{"formula": "oxygen on a monolayer of Pt on Ru(0001), after 1 L of O2 at 350 K", "xc": "r²SCAN (VASP)", "adsorption energy of the last O atoms [eV]": -0.43, "mean O adsorption energy [eV]": -0.371}
{"formula": "O/Ru(0001) (30 L O2 at 200 K)", "xc": "r²SCAN (VASP)", "adsorption energy of the last O atoms [eV]": -2.06, "mean O adsorption energy [eV]": -2.58}
{"formula": "oxygen on the Ru(0001)-supported Pd monolayer following 30 L O2 exposure at 400 K", "xc": "PET-MAD (a learned potential)", "adsorption energy of the last O atoms [eV]": -1.04, "mean O adsorption energy [eV]": -1.40}
{"formula": "oxygen on Zr(0001), after 10 L of O2 at 450 K", "xc": "PET-MAD (a learned potential)", "adsorption energy of the last O atoms [eV]": -6.46, "mean O adsorption energy [eV]": -6.86}
{"formula": "O/W(110) (30 L O2 at 200 K)", "xc": "PET-MAD (a learned potential)", "adsorption energy of the last O atoms [eV]": -4.33, "mean O adsorption energy [eV]": -4.73}
{"formula": "oxygen on the Ir(111)-supported Pt monolayer following 10 L O2 exposure at 450 K", "xc": "r²SCAN (VASP)", "adsorption energy of the last O atoms [eV]": -0.727, "mean O adsorption energy [eV]": -0.66}
{"formula": "oxygen on a monolayer of Pd on Au(111), after 1000 L of O2 at 200 K", "xc": "the mean of r²SCAN and BEEF-vdW", "adsorption energy of the last O atoms [eV]": -1.25, "mean O adsorption energy [eV]": -1.32}